DFT results

r2SCAN predicts that PdTa8 [#139] has a mean atomic volume of 17.6 Å3/atom.
r2SCAN+rVV10 gives MgGeF6·6H2O [#14] an electron band mass of 0.64 m_0.
r2SCAN predicts that Bi2Pd9Y [#123] has a principal EFG component V_zz at the Y site of 1.79 ×10²¹ V/m², an electric field gradient asymmetry η at the yttrium nucleus of 0.00, a principal EFG component V_zz at the Bi site of 6.27 ×10²¹ V/m², an electric field gradient asymmetry η at the bismuth nucleus of 0.00, a magnitude of the Bi quadrupole coupling constant of 64.0 MHz and a highest zero-field quadrupole resonance frequency of the Bi nuclei of 10.7 MHz.
r2SCAN predicts that Sc2Ca [#129] has a bare Drude plasma energy of 1.82 eV, a smallest principal Drude plasma energy ħω_p of 1.28 eV, a lowest bulk plasmon energy of 11.15 eV, a plasmonic figure of merit −ε′/ε″ at 633 nm of 0.66, a solar-weighted absorptance of an optically thick sample of 41 % and a daylight transmittance of a 10 nm film of 44 %.
r2SCAN gives CuPt2Cr [#139] a Bader volume averaged over Cr sites of 9.6 Å3, a Bader volume averaged over Pt sites of 17.8 Å3 and a Bader volume averaged over Cu sites of 10.6 Å3.
r2SCAN predicts that the 155Gd Mössbauer parameters of GdO2H2Cl [#11] has a Gd Mössbauer isomer shift with respect to a source in SmPd3 of 0.57 mm/s, a Gd quadrupole coupling constant of 6.89 mm/s, a principal EFG component V_zz at the Gd site of 15.6 ×10²¹ V/m² and an electric field gradient asymmetry η at the gadolinium nucleus of 0.06.
r2SCAN predicts that ZnCo3Ti4 [#47] has a titanium 3d occupation number per atom of 3.0, a barycentre of the filled part of the Ti 3d band referenced to the Fermi energy of -2.07 eV, a cobalt 3d occupation number per atom of 7.8, a barycentre of the filled part of the Co 3d band referenced to the Fermi energy of -2.65 eV, a zinc 3d occupation number per atom of 9.9 and a barycentre of the filled part of the Zn 3d band referenced to the Fermi energy of -7.46 eV.
r2SCAN gives BaBiO4B [#62] a second-order elastic constant C44 of 28.0 GPa, a second-order elastic constant C55 of 28.2 GPa and a second-order elastic constant C66 of 24.8 GPa.